Computed values

When an isolated pair of neutral Rb and Tl atoms (lowest electronic state found, the interaction energy over the bare nuclei's repulsion) is calculated with scalar-relativistic r²SCAN (remark: not checked against measurements; lacks spin-orbit coupling, which matters here), the screening function at an interatomic distance of 1.8 Å is 0.000562, the screening function at an interatomic distance of 2 Å is 0.000316, the screening function at an interatomic distance of 2.2 Å is 0.000170, the screening function at an interatomic distance of 2.4 Å is 8.36e-05, the screening function at an interatomic distance of 2.6 Å is 3.29e-05 and the screening function at an interatomic distance of 2.8 Å is 5.18e-06. When the Cd–I pair (neutral atoms, isolated) (state: lowest found, ratio: interaction energy / unscreened nuclear repulsion energy) is calculated with scalar-relativistic r²SCAN (remark: not checked against measurements), the screening function at an interatomic distance of 1.4 Å is 0.00196, the screening function at an interatomic distance of 1.5 Å is 0.00139, the screening function at an interatomic distance of 1.6 Å is 0.000976, the screening function at an interatomic distance of 1.8 Å is 0.000449, the screening function at an interatomic distance of 2 Å is 0.000161 and the screening function at an interatomic distance of 2.2 Å is 6.91e-06. When an isolated pair of neutral S and Zr atoms (lowest electronic state found, the interaction energy over the bare nuclei's repulsion) is calculated with scalar-relativistic r²SCAN (remark: not checked against measurements), the screening function at an interatomic distance of 0.2 Å is 0.252, the screening function at an interatomic distance of 0.25 Å is 0.193, the screening function at an interatomic distance of 0.3 Å is 0.151, the screening function at an interatomic distance of 0.35 Å is 0.122, the screening function at an interatomic distance of 0.4 Å is 0.101 and the screening function at an interatomic distance of 0.45 Å is 0.0814. We ran scalar-relativistic r²SCAN on the B–Bi pair (neutral atoms, isolated) (state: lowest found, ratio: interaction energy / unscreened nuclear repulsion energy) (remark: not checked against measurements) and found that its screening function at an interatomic distance of 0.5 Å is 0.0594, its screening function at an interatomic distance of 0.6 Å is 0.0408 and its screening function at an interatomic distance of 0.7 Å is 0.0282. We ran scalar-relativistic r²SCAN on an isolated pair of neutral Be and Y atoms (lowest electronic state found, the interaction energy over the bare nuclei's repulsion) (remark: not checked against measurements) and found that its screening function at an interatomic distance of 1.4 Å is 0.00487, its screening function at an interatomic distance of 1.5 Å is 0.00371, its screening function at an interatomic distance of 1.6 Å is 0.00283, its screening function at an interatomic distance of 1.8 Å is 0.00156, its screening function at an interatomic distance of 2 Å is 0.000383 and its screening function at an interatomic distance of 2.2 Å is -0.000434. We ran scalar-relativistic r²SCAN on the V–Os pair (neutral atoms, isolated) (state: lowest found, ratio: interaction energy / unscreened nuclear repulsion energy) (remark: not checked against measurements; r2SCAN's free V atom has a configuration that isn't the lowest in CCSD(T); lacks spin-orbit coupling, which matters here) and found that its screening function at an interatomic distance of 1.6 Å is -6.99e-05 and its screening function at an interatomic distance of 1.8 Å is -0.000268. When the B–La pair (neutral atoms, isolated) (state: lowest found, ratio: interaction energy / unscreened nuclear repulsion energy) is calculated with scalar-relativistic r²SCAN (remark: not checked against measurements), the screening function at an interatomic distance of 0.15 Å is 0.338, the screening function at an interatomic distance of 0.2 Å is 0.261, the screening function at an interatomic distance of 0.25 Å is 0.201, the screening function at an interatomic distance of 0.3 Å is 0.159, the screening function at an interatomic distance of 0.35 Å is 0.129 and the screening function at an interatomic distance of 0.4 Å is 0.106. We ran scalar-relativistic r²SCAN on the Mn–Hf pair (neutral atoms, isolated) (state: lowest found, ratio: interaction energy / unscreened nuclear repulsion energy) (remark: not checked against measurements; lacks spin-orbit coupling, which matters here) and found that its screening function at an interatomic distance of 1 Å is 0.00454, its screening function at an interatomic distance of 1.1 Å is 0.00291, its screening function at an interatomic distance of 1.2 Å is 0.00182, its screening function at an interatomic distance of 1.3 Å is 0.00109, its screening function at an interatomic distance of 1.4 Å is 0.000619 and its screening function at an interatomic distance of 1.5 Å is 0.000328. We ran scalar-relativistic r²SCAN on the Se–Hf pair (neutral atoms, isolated) (state: lowest found, ratio: interaction energy / unscreened nuclear repulsion energy) (remark: not checked against measurements) and found that its screening function at an interatomic distance of 0.8 Å is 0.0112 and its screening function at an interatomic distance of 0.9 Å is 0.00776. We ran scalar-relativistic r²SCAN on an isolated pair of neutral Ga and Sb atoms (lowest electronic state found, the interaction energy over the bare nuclei's repulsion) (remark: not checked against measurements) and found that its screening function at an interatomic distance of 0.3 Å is 0.127, its screening function at an interatomic distance of 0.35 Å is 0.0993, its screening function at an interatomic distance of 0.4 Å is 0.0800, its screening function at an interatomic distance of 0.45 Å is 0.0639, its screening function at an interatomic distance of 0.5 Å is 0.0506 and its screening function at an interatomic distance of 0.6 Å is 0.0333. We ran scalar-relativistic r²SCAN on the Sb–Hg pair (neutral atoms, isolated) (state: lowest found, ratio: interaction energy / unscreened nuclear repulsion energy) (remark: not checked against measurements) and found that its screening function at an interatomic distance of 0.4 Å is 0.0599, its screening function at an interatomic distance of 0.45 Å is 0.0471, its screening function at an interatomic distance of 0.5 Å is 0.0379, its screening function at an interatomic distance of 0.6 Å is 0.0256, its screening function at an interatomic distance of 0.7 Å is 0.0173 and its screening function at an interatomic distance of 0.8 Å is 0.0119. We ran scalar-relativistic r²SCAN on the V–Cr pair (neutral atoms, isolated) (state: lowest found, ratio: interaction energy / unscreened nuclear repulsion energy) (remark: not checked against measurements) and found that its screening function at an interatomic distance of 0.2 Å is 0.260, its screening function at an interatomic distance of 0.25 Å is 0.201, its screening function at an interatomic distance of 0.3 Å is 0.154, its screening function at an interatomic distance of 0.35 Å is 0.120, its screening function at an interatomic distance of 0.4 Å is 0.0961 and its screening function at an interatomic distance of 0.45 Å is 0.0786. When the isolated neutral Mg–Mg diatomic system (state: lowest found, ratio: interaction energy / unscreened nuclear repulsion energy) is calculated with scalar-relativistic r²SCAN (remark: not checked against measurements), the screening function at an interatomic distance of 2.4 Å is 0.00115, the screening function at an interatomic distance of 2.6 Å is 0.000578, the screening function at an interatomic distance of 2.8 Å is 0.000207, the screening function at an interatomic distance of 3 Å is -1.76e-05 and the screening function at an interatomic distance of 3.25 Å is -0.000161. We ran scalar-relativistic r²SCAN on the Fe–Cs pair (neutral atoms, isolated) (state: lowest found, ratio: interaction energy / unscreened nuclear repulsion energy) (remark: not checked against measurements) and found that its screening function at an interatomic distance of 2.2 Å is 5.27e-05, its screening function at an interatomic distance of 2.4 Å is -2.51e-05 and its screening function at an interatomic distance of 2.6 Å is -7.8e-05. When an isolated pair of neutral P and V atoms (lowest electronic state found, the interaction energy over the bare nuclei's repulsion) is calculated with scalar-relativistic r²SCAN (remark: not checked against measurements), the screening function at an interatomic distance of 0.45 Å is 0.0908, the screening function at an interatomic distance of 0.5 Å is 0.0752, the screening function at an interatomic distance of 0.6 Å is 0.0538 and the screening function at an interatomic distance of 0.7 Å is 0.0400. When the O–W pair (neutral atoms, isolated) (state: lowest found, ratio: interaction energy / unscreened nuclear repulsion energy) is calculated with scalar-relativistic r²SCAN (remark: not checked against measurements; lacks spin-orbit coupling, which matters here), the screening function at an interatomic distance of 1.4 Å is -0.000589 and the screening function at an interatomic distance of 1.5 Å is -0.00103. When the Be–Ag pair (neutral atoms, isolated) (state: lowest found, ratio: interaction energy / unscreened nuclear repulsion energy) is calculated with scalar-relativistic r²SCAN (remark: not checked against measurements), the screening function at an interatomic distance of 0.9 Å is 0.0178, the screening function at an interatomic distance of 1 Å is 0.0121, the screening function at an interatomic distance of 1.1 Å is 0.00819, the screening function at an interatomic distance of 1.2 Å is 0.00552, the screening function at an interatomic distance of 1.3 Å is 0.00362 and the screening function at an interatomic distance of 1.4 Å is 0.00224. When the V–Pd pair (neutral atoms, isolated) (state: lowest found, ratio: interaction energy / unscreened nuclear repulsion energy) is calculated with scalar-relativistic r²SCAN (remark: not checked against measurements; r2SCAN's free V atom has a configuration that isn't the lowest in CCSD(T)), the screening function at an interatomic distance of 1.5 Å is 0.000707, the screening function at an interatomic distance of 1.6 Å is 0.000347, the screening function at an interatomic distance of 1.8 Å is -7.46e-05 and the screening function at an interatomic distance of 2 Å is -0.000282. We ran scalar-relativistic r²SCAN on the Cr–Te pair (neutral atoms, isolated) (state: lowest found, ratio: interaction energy / unscreened nuclear repulsion energy) (remark: not checked against measurements) and found that its screening function at an interatomic distance of 1.3 Å is 0.00346, its screening function at an interatomic distance of 1.4 Å is 0.00244, its screening function at an interatomic distance of 1.5 Å is 0.00171, its screening function at an interatomic distance of 1.6 Å is 0.00114, its screening function at an interatomic distance of 1.8 Å is 0.000382 and its screening function at an interatomic distance of 2 Å is -2.53e-05. When an isolated pair of neutral Pd and Os atoms (lowest electronic state found, the interaction energy over the bare nuclei's repulsion) is calculated with scalar-relativistic r²SCAN (remark: not checked against measurements), the screening function at an interatomic distance of 0.9 Å is 0.00732 and the screening function at an interatomic distance of 1 Å is 0.00489. When the Ar–I pair (neutral atoms, isolated) (state: lowest found, ratio: interaction energy / unscreened nuclear repulsion energy) is calculated with scalar-relativistic r²SCAN (remark: not checked against measurements), the screening function at an interatomic distance of 2 Å is 0.000806, the screening function at an interatomic distance of 2.2 Å is 0.000448, the screening function at an interatomic distance of 2.4 Å is 0.000239, the screening function at an interatomic distance of 2.6 Å is 0.000121, the screening function at an interatomic distance of 2.8 Å is 5.6e-05 and the screening function at an interatomic distance of 3 Å is 2.2e-05. When the He–As pair (neutral atoms, isolated) (state: lowest found, ratio: interaction energy / unscreened nuclear repulsion energy) is calculated with scalar-relativistic r²SCAN (remark: not checked against measurements), the screening function at an interatomic distance of 0.3 Å is 0.175, the screening function at an interatomic distance of 0.35 Å is 0.142, the screening function at an interatomic distance of 0.4 Å is 0.117, the screening function at an interatomic distance of 0.45 Å is 0.0990, the screening function at an interatomic distance of 0.5 Å is 0.0839 and the screening function at an interatomic distance of 0.6 Å is 0.0598. We ran scalar-relativistic r²SCAN on the Si–Zr pair (neutral atoms, isolated) (state: lowest found, ratio: interaction energy / unscreened nuclear repulsion energy) (remark: not checked against measurements) and found that its screening function at an interatomic distance of 0.2 Å is 0.257, its screening function at an interatomic distance of 0.25 Å is 0.197, its screening function at an interatomic distance of 0.3 Å is 0.154, its screening function at an interatomic distance of 0.35 Å is 0.124, its screening function at an interatomic distance of 0.4 Å is 0.102 and its screening function at an interatomic distance of 0.45 Å is 0.0845. When the O–Ir pair (neutral atoms, isolated) (state: lowest found, ratio: interaction energy / unscreened nuclear repulsion energy) is calculated with scalar-relativistic r²SCAN (remark: not checked against measurements), the screening function at an interatomic distance of 0.2 Å is 0.217, the screening function at an interatomic distance of 0.25 Å is 0.167, the screening function at an interatomic distance of 0.3 Å is 0.130, the screening function at an interatomic distance of 0.35 Å is 0.101, the screening function at an interatomic distance of 0.4 Å is 0.0796 and the screening function at an interatomic distance of 0.45 Å is 0.0638. When the S–Mo pair (neutral atoms, isolated) (state: lowest found, ratio: interaction energy / unscreened nuclear repulsion energy) is calculated with scalar-relativistic r²SCAN (remark: not checked against measurements), the screening function at an interatomic distance of 0.5 Å is 0.0644, the screening function at an interatomic distance of 0.6 Å is 0.0444, the screening function at an interatomic distance of 0.7 Å is 0.0319, the screening function at an interatomic distance of 0.8 Å is 0.0231, the screening function at an interatomic distance of 0.9 Å is 0.0164 and the screening function at an interatomic distance of 1 Å is 0.0114. When the Pd–Tl pair (neutral atoms, isolated) (state: lowest found, ratio: interaction energy / unscreened nuclear repulsion energy) is calculated with scalar-relativistic r²SCAN (remark: not checked against measurements; lacks spin-orbit coupling, which matters here), the screening function at an interatomic distance of 1.8 Å is 0.000234, the screening function at an interatomic distance of 2 Å is 3.29e-05, the screening function at an interatomic distance of 2.2 Å is -6.13e-05 and the screening function at an interatomic distance of 2.4 Å is -0.000101. We ran scalar-relativistic r²SCAN on the K–Pb pair (neutral atoms, isolated) (state: lowest found, ratio: interaction energy / unscreened nuclear repulsion energy) (remark: not checked against measurements) and found that its screening function at an interatomic distance of 0.3 Å is 0.120, its screening function at an interatomic distance of 0.35 Å is 0.0942, its screening function at an interatomic distance of 0.4 Å is 0.0746, its screening function at an interatomic distance of 0.45 Å is 0.0596, its screening function at an interatomic distance of 0.5 Å is 0.0485 and its screening function at an interatomic distance of 0.6 Å is 0.0333. When the Ru–Ir pair (neutral atoms, isolated) (state: lowest found, ratio: interaction energy / unscreened nuclear repulsion energy) is calculated with scalar-relativistic r²SCAN (remark: not checked against measurements), the screening function at an interatomic distance of 0.9 Å is 0.00741 and the screening function at an interatomic distance of 1 Å is 0.00491. When the S–Os pair (neutral atoms, isolated) (state: lowest found, ratio: interaction energy / unscreened nuclear repulsion energy) is calculated with scalar-relativistic r²SCAN (remark: not checked against measurements; lacks spin-orbit coupling, which matters here), the screening function at an interatomic distance of 1.6 Å is 0.000142, the screening function at an interatomic distance of 1.8 Å is -0.000328 and the screening function at an interatomic distance of 2 Å is -0.000526. When the Co–I pair (neutral atoms, isolated) (state: lowest found, ratio: interaction energy / unscreened nuclear repulsion energy) is calculated with scalar-relativistic r²SCAN (remark: not checked against measurements; r2SCAN's free Co atom has a configuration that isn't the lowest in CCSD(T)), the screening function at an interatomic distance of 1.6 Å is 0.000664, the screening function at an interatomic distance of 1.8 Å is 0.000111, the screening function at an interatomic distance of 2 Å is -0.000173 and the screening function at an interatomic distance of 2.2 Å is -0.000307. We ran scalar-relativistic r²SCAN on an isolated pair of neutral N and Xe atoms (lowest electronic state found, the interaction energy over the bare nuclei's repulsion) (remark: not checked against measurements) and found that its screening function at an interatomic distance of 0.2 Å is 0.258, its screening function at an interatomic distance of 0.25 Å is 0.199, its screening function at an interatomic distance of 0.3 Å is 0.158, its screening function at an interatomic distance of 0.35 Å is 0.128, its screening function at an interatomic distance of 0.4 Å is 0.106 and its screening function at an interatomic distance of 0.45 Å is 0.0878. We ran scalar-relativistic r²SCAN on an isolated pair of neutral P and Sb atoms (lowest electronic state found, the interaction energy over the bare nuclei's repulsion) (remark: not checked against measurements) and found that its screening function at an interatomic distance of 0.25 Å is 0.184, its screening function at an interatomic distance of 0.3 Å is 0.148, its screening function at an interatomic distance of 0.35 Å is 0.119, its screening function at an interatomic distance of 0.45 Å is 0.0778, its screening function at an interatomic distance of 0.5 Å is 0.0643 and its screening function at an interatomic distance of 0.6 Å is 0.0457.